{"formula": "BaPt2In", "sg": "R-3m", "case": "(11-20) surface, 9.3 Å film", "xc": "GGA-PBEsol", "work function Φ [eV]": 3.62}
{"formula": "Ba₂SnTiO₆", "sg": "Fm-3m", "xc": "HSE", "computed VBM–CBM gap [eV]": 4.57}
{"formula": "Ti₃RuCu₂", "sg": "P4/mmm", "case": "neutral Ru-site vacancy (VRu), 24-atom cell", "xc": "HSE", "remark": "doubtful", "net magnetic moment of the simulation cell (spin only) [Bohr magnetons]": 8.958}
{"formula": "Fe₂Pt₂Ni₅ (001) surface", "sg": "C2/m", "case": "6.2 Å film", "xc": "PBEsol+DMFT", "largest long-lived d-shell local moment in the paramagnetic state [Bohr magnetons]": 2.771, "largest instantaneous d-shell magnetic moment [Bohr magnetons]": 2.923}
{"formula": "zinc blende CdS", "sg": "F-43m", "case": "substitutional Se impurity at the S site (SeS), 1 in 16", "xc": "AM05", "computed largest gap near E_F [eV]": 1.059, "computed gap between the highest occupied and lowest unoccupied levels [eV]": 1.059, "experiment": "undoped CdS (cubic, F-43m): band gap = 2.5 eV (direct)"}
{"formula": "Sc₂O₂ClBr", "case": "substitutional Te impurity at the Br site (TeBr) in a sheet, 1 in 4", "xc": "GGA-PBEsol", "net magnetic moment of the simulation cell (spin only) [Bohr magnetons]": 1, "largest on-site spin moment [Bohr magnetons]": 0.504}
{"formula": "1T-NbS₂", "case": "substitutional As impurity at the S site (AsS), 1 in 18", "xc": "r2SCAN+D3(BJ)-ATM", "ΔE_sub [eV]": 1.65}
{"formula": "Ca₃YPt₄", "sg": "I4/mmm", "case": "neutral Ca-site vacancy (VCa) (8-fold site), 32-atom cell", "xc": "HSE", "near-Fermi-level density of states (DOS, window half-width ≈ 0.4 eV) [states/eV per atom]": 0.207}
{"formula": "hcp Ag", "sg": "P63/mmc", "case": "Na substituting for Ag, 1 in 36", "xc": "GGA-PBEsol", "ΔE_sub [eV]": 0.15}
{"formula": "La₆SbBi₅", "sg": "C2/m", "case": "substitutional Sn impurity at the Bi site (SnBi) (site 1 of 3), 1 in 15", "xc": "GGA-PBEsol", "near-Fermi-level density of states (DOS, window half-width ≈ 0.4 eV) [states/eV per atom]": 0.331}
{"formula": "CaScCu₂Ga₂", "sg": "P-3m1", "case": "neutral Ca-site vacancy (VCa), 36-atom cell", "xc": "HISS", "near-Fermi-level density of states (DOS, window half-width ≈ 0.4 eV) [states/eV per atom]": 0.379}
{"formula": "Ra₂Si", "sg": "Fm-3m", "xc": "GGA-PBEsol", "near-Fermi-level density of states (DOS, window half-width ≈ 0.4 eV) [states/eV per atom]": 0.574}
{"formula": "Fr₃FeF₆", "sg": "Fm-3m", "xc": "r²SCAN", "ΔE_f [eV atom⁻¹]": -2.85}
{"formula": "alpha-TiAu", "case": "substitutional Sn impurity at the Ti site (SnTi), 1 in 16", "xc": "GAM", "near-Fermi-level density of states (DOS, window half-width ≈ 0.4 eV) [states/eV per atom]": 0.595}
{"formula": "Zr2Pd3Te10", "sg": "P-1", "case": "neutral Te vacancy (site 1 of 5), 30-atom cell", "xc": "HSE06+D3(BJ)", "remark": "doubtful: the average over energy may be far from the value at the Fermi level itself, and can even change the other way", "near-Fermi-level density of states (DOS, window half-width ≈ 0.4 eV) [states/eV per atom]": 0.314}
{"formula": "Ag2MoBr6", "sg": "R-3", "xc": "rVV10", "ΔE_f [eV atom⁻¹]": -0.70}
{"formula": "Ga2TeS", "sg": "Cm", "case": "Hg substituting for Ga (site 1 of 6), 1 in 18", "xc": "vdW-DF3-opt2", "ΔE_sub [eV]": 1.42}
{"formula": "Sc4Ru3In", "sg": "P4/mmm", "case": "Mg substituting for Sc, 1 in 16", "xc": "HSE", "ΔE_sub [eV]": 1.31}
{"formula": "TiNiAg (110) surface", "sg": "I4mm", "case": "6.7 Å film", "xc": "LDA", "work function Φ [eV]": 4.37}
{"formula": "CdP2", "sg": "Pna21", "case": "W substituting for Cd, 1 in 8", "xc": "DD-PBE0", "computed largest gap near E_F [eV]": 0.686, "computed gap between the highest occupied and lowest unoccupied levels [eV]": 0.686, "experiment": "undoped CdP2 (phase not stated): band gap = 1.93 eV (approximate)"}
{"formula": "SrAl", "sg": "Cmcm", "case": "neutral Sr-site vacancy (VSr), 32-atom cell, Al-rich", "xc": "GGA-PBEsol", "defect formation energy [eV]": 0.92}
{"formula": "MgRh₄Zn₂In", "sg": "P4/mmm", "case": "substitutional Al impurity at the Mg site (AlMg), 1 in 4", "xc": "HSE", "ΔE_sub [eV]": -1.79}
{"formula": "AuCu3-type UPb₃", "case": "neutral U-site vacancy (VU), 32-atom cell", "xc": "BLYP", "remark": "not the ground state", "near-Fermi-level density of states (DOS, window half-width ≈ 0.4 eV) [states/eV per atom]": 1.639, "spin polarisation of the electronic states near the Fermi level [%]": 57.01, "net magnetic moment of the simulation cell (spin only) [Bohr magnetons]": 17.44, "largest on-site spin moment [Bohr magnetons]": 2.461}
{"formula": "La2NiAl4Ge2", "sg": "I4/mmm", "case": "(100) surface, 6.3 Å film", "xc": "r²SCAN", "near-Fermi-level density of states (DOS, window half-width ≈ 0.2 eV) [states/eV per atom]": 0.388}
{"formula": "BaCoGa₄", "sg": "Pmma", "case": "substitutional Au impurity at the Co site (AuCo), 1 in 4", "xc": "LDA", "remark": "doubtful: it includes the strain energy of another functional's geometry", "ΔE_sub [eV]": 0.21}
{"formula": "MgTi5N6", "sg": "C2/m", "case": "W substituting for Ti (site 3 of 3), 1 in 15", "xc": "HSE", "remark": "doubtful: it includes the strain energy of another functional's geometry", "ΔE_sub [eV]": 3.48}
{"formula": "SrCuTaS₄", "sg": "P2₁/m", "xc": "r²SCAN", "minimum distance between any two atoms [Å]": 2.264}
{"formula": "AgCo₂NiF₈", "sg": "Cmmm", "xc": "SevenNet-0 (machine-learned potential)", "remark": "not the ground state; without LO-TO splitting", "top zone-centre optical mode [cm^-1]": 374}
{"formula": "Sc₄SiSe₃ (100) surface", "sg": "I4/mmm", "case": "5.4 Å film", "xc": "HSE", "remark": "doubtful", "near-Fermi-level density of states (DOS, window half-width ≈ 0.2 eV) [states/eV per atom]": 0.350}
{"formula": "PtN₂", "case": "(001)-oriented film, about 12 Å thick, with Sb for the outermost N", "xc": "GGA-PBEsol", "⟨d_NN⟩ [Å]": 1.809, "geometric thickness (center to center of the outermost atoms) [Å]": 12.58, "distance from a substituted site to the nearest host atom in the film [Å]": 2.133}
{"formula": "Ti₂Sn", "sg": "P6₃/mmc", "case": "substitutional Zr impurity at the Ti site (ZrTi) (14-fold site), 1 in 24", "xc": "r²SCAN", "near-Fermi-level density of states (DOS, window half-width ≈ 0.4 eV) [states/eV per atom]": 0.769}
{"formula": "FeNi₂ (10-10) surface", "sg": "P-62m", "case": "17.6 Å film", "xc": "HSE12", "remark": "doubtful: the cells may be in different spin or electronic states, so their differences needn't come from the stated change", "work function Φ [eV]": 4.34}